DFT results

reaction Rh(C2H4)2(acac)* → Rh(CH3C(O)CHC(CH2)O)(C2H4)2* + H* on Rh(111) precovered with 15.9 Si per nm², 1.57 nm² cell, acac: acetylacetonate by RPBE//rev-vdW-DF2 (remark: this method puts whole depositions too far uphill) → energy of reaction with all species adsorbed separately 0.36 eV